When InGaAl2Sb3As (space group Cm) is calculated with PBEsol, the lowest optical phonon at the zone centre (negative if imaginary) is 54.35 cm⁻¹.
When RhMnTiGe (space group F-43m, no. 216) is calculated with MACE-MPA-0 (machine-learned potential), the lowest optical phonon at the zone centre (negative if imaginary) is 193.2 cm⁻¹.
We ran HSE06 on HgZn2AsI3 (space group Pm, no. 6) (+2.4% biaxial strain parallel to (010)) and found that its lowest optical phonon at the zone centre (negative if imaginary) is 24.94 cm⁻¹.
When Al6Ga3ZrHf2 (space group Fmmm, no. 69) (at 2 GPa) is calculated with PET-OMat-S (machine-learned potential), the lowest optical phonon at the zone centre (negative if imaginary) is 68.66 cm⁻¹.
We ran PBEsol on PbMn (space group P2_13, no. 198) and found that its lowest optical phonon at the zone centre (negative if imaginary) is 42.34 cm⁻¹.
We ran PET-OMat-S (machine-learned potential) on Pd4Eu2AsP3 (space group Amm2, no. 38) and found that its lowest optical phonon at the zone centre (negative if imaginary) is 65.70 cm⁻¹.
We ran SevenNet-l3i5 (machine-learned potential) on CdSnSe2 (space group P4/mmm) (on the lattice of PbSnSe2) and found that its lowest optical phonon at the zone centre (negative if imaginary) is -88.74 cm⁻¹.
When GaRbGe (space group P6_3/mmc, no. 194) is calculated with SevenNet-0+D3(BJ) (machine-learned potential), the lowest optical phonon at the zone centre (negative if imaginary) is 32.51 cm⁻¹.
We ran r2SCAN on MnTlF6 (space group R-3, no. 148) and found that its lowest optical phonon at the zone centre (negative if imaginary) is -671.5 cm⁻¹.
When NbPt2 (space group Immm) (-1.6% biaxial strain in the (001) plane) is calculated with PBEsol, the lowest optical phonon at the zone centre (negative if imaginary) is 114.9 cm⁻¹.
When Zn3AuMg2 (space group R-3m, no. 166) is calculated with BLYP, the lowest optical phonon at the zone centre (negative if imaginary) is 45.70 cm⁻¹.
When CsLiSnBr4Cl2 (space group C2) (-2% biaxial strain in the (001) plane) is calculated with HSE06, the lowest optical phonon at the zone centre (negative if imaginary) is 27.30 cm⁻¹.
When CdNa2SiS2Se2 (space group Fmm2, no. 42) is calculated with PET-OMAD-S (machine-learned potential), the lowest optical phonon at the zone centre (negative if imaginary) is 44.37 cm⁻¹.
When Ni2B (space group P6_3/mmc, no. 194) is calculated with PBEsol, the lowest optical phonon at the zone centre (negative if imaginary) is 83.82 cm⁻¹.
We ran PET-OMAD-S (machine-learned potential) on PdTa2Si2 (space group Immm, no. 71) and found that its lowest optical phonon at the zone centre (negative if imaginary) is 77.60 cm⁻¹.
When Au2BaSiTe3Se (space group P1, no. 1) (+1.6% [100] uniaxial strain) is calculated with r2SCAN, the lowest optical phonon at the zone centre (negative if imaginary) is 17.99 cm⁻¹.
We ran r2SCAN on CaHN (space group I4mm, no. 107) (at the lattice parameters of SrHN) and found that its lowest optical phonon at the zone centre (negative if imaginary) is 44.51 cm⁻¹, its mean electronic relative permittivity is 4.231, its long-wavelength refractive index (mean over directions) is 2.057 and its birefringence (extraordinary less ordinary index) is -0.127.
When CuSnBi (space group F-43m) (at 3 GPa) is calculated with PBEsol, the lowest optical phonon at the zone centre (negative if imaginary) is 98.84 cm⁻¹.
We ran r²SCAN+rVV10 on SnHfS4 (space group C2/c, no. 15) and found that its lowest optical phonon at the zone centre (negative if imaginary) is 46.71 cm⁻¹.
When Na2RbP (space group Pmmn, no. 59) is calculated with AM05, the lowest optical phonon at the zone centre (negative if imaginary) is 50.06 cm⁻¹.
We ran PET-MAD-S 1.6 (machine-learned potential) on CuRh2Pt (space group Cmmm, no. 65) and found that its lowest optical phonon at the zone centre (negative if imaginary) is 71.57 cm⁻¹.
We ran MACE-MPA-0 (machine-learned potential) on GaGeBi (space group R-3m, no. 166) and found that its lowest optical phonon at the zone centre (negative if imaginary) is 25.05 cm⁻¹.
When BiFe2SbO8 (space group Immm, no. 71) (+1.6% [100] uniaxial strain) is calculated with HSE06, the lowest optical phonon at the zone centre (negative if imaginary) is 80.28 cm⁻¹.
When Co3TaTi4 (space group P4/mmm, no. 123) (-0.8% [110] uniaxial strain) is calculated with PBEsol, the lowest optical phonon at the zone centre (negative if imaginary) is 67.43 cm⁻¹.